## the reaction MoO2I* → MoO2* + I* on Mo(321)
rev-vdW-DF2 results
d(Mo–I) at the transition state for the bond being cleaved: 3.26 Å
ν_imag of the transition state (magnitude, slab frozen): 38 cm⁻¹
net QTAIM charge on the adsorbate in the transition state: -1.95 e
ZPVE correction to the forward barrier height: 0.00 eV